Within rev-vdW-DF2//r²SCAN+rVV10, the reaction CH4(g) → CH3* + H* (dissociative adsorption; CH3 goes to the Ga rest atom and H to the Ga adatom) at an adatom and the nearest rest atom (bare Ga and bare Ga) on clean GaN(0001)-2×2 with Ga adatoms (1.05 nm² cell) (remark: not checked against measurements) is found to have an adsorption energy before reaction (negative if bound) of -0.12 eV and a reaction energy (from the separated reactants to the product) of -0.74 eV.
a P4mm PbTiO3(001) ferroelectric capacitor with SrO-terminated SrRuO3(001) top and bottom electrodes in short circuit (17 cation planes thick, ending in TiO2, cubic perovskite SrRuO3 strained to fit the film, abrupt single-domain model, with Zr in place of all the outermost cations at its top interface) was studied in RPBE on r²SCAN+rVV10 geometries (remark: not checked against measurements; sensitive to spin; a band edge is near the Fermi level in r2SCAN+rVV10, so carriers may spill into the film; carriers spilled into the film in r2SCAN+rVV10, so barriers and fields reflect a pinned band edge, not the interface; such voltages were far off in lab checks, mostly with the wrong sign), where its built-in voltage (top electron barrier minus bottom, at zero displacement field) equals -0.19 V.
Within ωB97M-V/SMD//B3LYP-D4, the fifth transition state in the aqueous cleavage of the Si-N bond of Si(NH2)3-NHSi(OH)3 (a cluster model of silicon nitride) by water (3 further explicit waters, in pure water, associative path; at this point: Si-N breaks) is found to have a Si-N Wiberg bond order (bond to the leaving group) of 0.12, an intrinsic atomic orbital charge on the central Si of 1.76 e and an intrinsic atomic orbital charge on the leaving N of -1.03 e.
A Zn atom (bonded to 4 O at 1.93 to 2.09 Å) in amorphous phase of InGaZnO4 (270 K/ps quench) (defect-free, quenched sample 4) was studied in HSE06 on r²SCAN geometries (remark: such values missed their lab check; a learned potential made the glass; the sign means little, as η is near 1), where its quadrupole coupling C_Q of ⁶⁷Zn equals -19.2 MHz.
the fourth intermediate in the aqueous cleavage of the Si-N bond of Si(NH2)3-N(CH3)SiH3 (a cluster model of SiCN) by HF with H3O⁺ (3 further explicit waters, etchant at 1 mol/L, its parts already together, associative path; at this point: adduct) was studied in B3LYP-D4/C-PCM, where its Si-N distance (bond to the leaving group) equals 1.962 Å.
the gas-phase reaction Al(CH3CH(CH2)CH3)2(N(CH3)2) → Al(CH3CH(CH2)CH2)(CH3CH(CH2)CH3) + HN(CH3)2 was studied in ωB97M(2)//PBE0-D3(BJ) (remark: not checked against measurements), where its reaction enthalpy at 298 K equals 191.1 kJ/mol.
Within r²SCAN+rVV10, vacant O site near the boundary between non-crystalline HfO2 and non-crystalline SiO2 (2.0 Å into the amorphous HfO2 from interface 1, total charge 0, reaction: among the atoms of the O vacancy + H2, a step that breaks Hf-H, Hf-O, Hf-H, Hf-O, Hf-O and Hf-H and forms Hf-O, Hf-H, Hf-O, Hf-O, Hf-O, Hf-O, Hf-H, Hf-H and O-Si) (remark: one path at one site in one model; a more direct path may be much lower; may include a change elsewhere in the stack; a doubtful saddle; no saddle lies above both ends; not checked against measurements) is found to have an energy of the transition state relative to the neutral site alone and H2 in the gas of 0.08 eV.
the gas-phase dissociation MgCl(OSiMe3) → Mg(OSiMe3) + Cl was studied in r²SCAN-D4//ωB97X-D3(BJ) (remark: not checked against measurements), where its bond dissociation energy at 0 K equals 4.72 eV.